amorphous InGaZnO4 with an amorphous HfO2 overlayer, O atom (bonded to 1 H at 0.99 Å, 1 Zn at 1.99 Å and 1 In at 2.02 Å; bonded to the added H; 2.1 Å into the amorphous InGaZnO4 from the interface) at Si on Ga's site with added H (charge +2; 2.6 Å into the amorphous InGaZnO4 from the interface) in a stack by HSE06 hybrid DFT (remark: one small model of the interface; includes a wider rearrangement of the stack) → q_IAO(O) in the ground state -0.96 e
HfO2/SiO2 on Si(001), O atom (bonded to 2 Si at 1.60 to 1.68 Å with an angle of 146°; 2.5 Å from the defect's centre; at the Si/SiO2 interface at the channel's upper face) at interstitial H (charge +1; 0.9 Å into the Si from the Si/SiO2 interface at the channel's upper face) in a stack by HSE06 hybrid DFT (remark: one small model of the interface) → q_IAO(O) in the ground state -0.88 e
SiO2-covered 4H-SiC(1-100), O atom (bonded to 1 H at 1.00 Å and 1 Si at 1.61 Å with an angle of 112°; bonded to the added H; 2.0 Å into the amorphous SiO2 from the interface) at interstitial H (charge -1; 1.2 Å into the amorphous SiO2 from the interface) in a stack by HSE06 hybrid DFT (remark: one small model of the interface; its carriers may lie in a trap of the stack's own; the H stays a proton, with its electrons on the stack's own atoms) → q_IAO(O) in the ground state -0.87 e
Si3N4 with an overlayer of SiO2, added O atom (bonded to 2 Si at 1.60 to 1.63 Å with an angle of 122°; 2.9 Å into the amorphous Si3N4 from the interface) at interstitial O (charge +1; spin moment 1 μB; 2.9 Å into the amorphous Si3N4 from the interface) in a stack by HSE06 hybrid DFT (remark: one small model of the interface; atoms move off their sites) → q_IAO(O) in the ground state -0.89 e
amorphous HfO2 on amorphous InGaZn4O7, O atom (bonded to 1 H at 0.96 Å, 2 Zn at 2.10 to 2.14 Å and 1 In at 2.28 Å; bonded to the added H; 2.5 Å into the amorphous InGaZn4O7 from the interface) at an O vacancy with added 2 H (charge +4; 1.0 Å into the amorphous InGaZn4O7 from the interface) in a stack by HSE06 hybrid DFT (remark: one small model of the interface; includes a wider rearrangement of the stack; the passivant doesn't stay bonded at the defect) → q_IAO(O) in the ground state -0.95 e
amorphous InGaZn4O7 with an amorphous Al2O3 overlayer, O atom (bonded to 1 H at 0.96 Å, 1 Zn at 1.92 Å and 1 In at 2.19 Å; bonded to the added H; 5.9 Å into the amorphous InGaZn4O7 from the interface) at Sn on Zn's site with added H (charge +1; 6.2 Å into the amorphous InGaZn4O7 from the interface) in a stack by HSE06 hybrid DFT (remark: one small model of the interface; includes a wider rearrangement of the stack) → q_IAO(O) in the ground state -0.94 e
Al2O3 (amorphous) on Ga2O3(-201) (β phase), O atom (bonded to 4 Ga at 1.90 to 2.19 Å; 4.8 Å from the defect's centre; 3.5 Å into the β-Ga2O3 from the interface) at an O vacancy (charge +2; 3.1 Å into the β-Ga2O3 from the interface) in a stack by HSE06 hybrid DFT (remark: one small model of the interface; the glass has partly ordered) → q_IAO(O) in the ground state -0.76 e
amorphous In2O3 with an amorphous HfO2 overlayer, O atom (bonded to 1 O at 1.45 Å, 1 Hf at 2.11 Å and 1 In at 2.17 Å; 4.5 Å from the defect's centre; 0.2 Å into the amorphous In2O3 from the interface) at Al on In's site with added H (charge +3; 4.1 Å into the amorphous In2O3 from the interface) in a stack by HSE06 hybrid DFT (remark: one small model of the interface; includes a wider rearrangement of the stack) → q_IAO(O) in the ground state -0.40 e
amorphous InGa3Zn2O8 with an amorphous Al2O3 overlayer, O atom (bonded to 3 Al at 1.83 to 2.06 Å and 1 Sn at 2.18 Å; bonded to the added Sn; 2.0 Å into the amorphous Al2O3 from the interface) at Sn on Ga's site with added H (charge +2; 0.6 Å into the amorphous InGa3Zn2O8 from the interface) in a stack by HSE06 hybrid DFT (remark: one small model of the interface; includes a wider rearrangement of the stack; an unsure alignment) → q_IAO(O) in the ground state -0.84 e
amorphous InGa3Zn2O8 with an amorphous HfO2 overlayer, O atom (bonded to 2 Ga at 1.87 to 1.89 Å and 1 Ti at 2.12 Å; bonded to the added Ti; 4.1 Å into the amorphous InGa3Zn2O8 from the interface) at Ti on Ga's site with added H (charge +2; 2.7 Å into the amorphous InGa3Zn2O8 from the interface) in a stack by HSE06 hybrid DFT (remark: one small model of the interface; includes a wider rearrangement of the stack) → q_IAO(O) in the ground state -0.81 e
SiO2 on Si(111), O atom (bonded to 2 Si at 1.63 to 1.66 Å with an angle of 137°; 3.3 Å from the defect's centre; 0.8 Å into the amorphous SiO2 from the interface) at interstitial H (charge 0; spin moment 1 μB; 2.0 Å into the amorphous SiO2 from the interface) in a stack by HSE06 hybrid DFT (remark: one small model of the interface; a bond of the stack has broken) → q_IAO(O) in the ground state -0.90 e
Si4O5N2 on (001) silicon, added O atom (bonded to 2 Si at 1.64 Å with an angle of 122°; 3.6 Å into the amorphous Si4O5N2 from the interface) at an N dangling bond (backed by two Si) with O in place of the N (charge 0; 3.6 Å into the amorphous Si4O5N2 from the interface) in a stack by HSE06 hybrid DFT (remark: one small model of the interface) → q_IAO(O) in the ground state -0.91 e